DFT results

| Compound | Space group | Functional | Remark | Result |
|---|---|---|---|---|
| tetragonal NiCs2Cl5 | No. 107 | SOGGA | - | mh* (harmonic average over directions) 1.850 m0; Voigt–Reuss–Hill shear modulus 6.05 GPa; Young's modulus (Voigt–Reuss–Hill average) 15.42 GPa; C11 17.48 GPa; C12 6.61 GPa; C13 8.95 GPa |
| tetragonal CrCu2S4 | No. 111 | rVV10 | doubtful: the gap is so narrow that the bands may be inverted | mh* (harmonic average over directions) 0.823 m0 |
| monoclinic Al3BiO6 | No. 5 | LDA | doubtful | mh* (harmonic average over directions) 2.515 m0 |
| tetragonal AgCs2Cl7 | No. 139 | PBEsol+D3(BJ) | doubtful | mh* (harmonic average over directions) 1.640 m0 |
| monoclinic Al5Ga2N7 | No. 12 | r2SCAN | doubtful | mh* (harmonic average over directions) 0.766 m0 |
| rhombohedral BiSr2SbO6 | No. 146 | LDA | doubtful | mh* (harmonic average over directions) 3.956 m0 |
| trigonal In3Al2ScN6 | No. 157 | PBEsol | - | mh* (harmonic average over directions) 0.554 m0; Voigt–Reuss–Hill shear modulus 64.48 GPa; Young's modulus (Voigt–Reuss–Hill average) 170.1 GPa; Γ-point frequency of the computational cell's topmost phonon branch 682.6 1/cm; E_mix (ref. AlInN2 and ScInN2, both P3m1) -8.797 meV atom⁻¹; isotropic Poisson ratio (VRH) 0.319 |
| triclinic GaB4As3PSb | No. 1 | PBEsol | - | mh* (harmonic average over directions) 0.227 m0; E_mix (ref. GaB4P4Sb and GaB4As4Sb, both I-4) 1.546 meV atom⁻¹ |